DFT results

Task: estimate the DFT-r2SCAN result for Ge interstitial at the 30° Shockley partial dislocation in Si [Fd-3m] (Burgers vector 1/6⟨112⟩, line along ⟨110⟩, glide plane (111), core structure: glide set, with its core atoms paired along the line, one defect per 15.4 Å of line).
Answer: distance from Ge to its nearest atom (at the core, charge 0) 2.55 Å, Löwdin charge of Ge (at the core, charge 0) -0.07 e, distance of its best site from the core's centre (charge 0) 0.9 Å and excess Voronoi volume of its best site in the clean core (charge 0) 3.7 %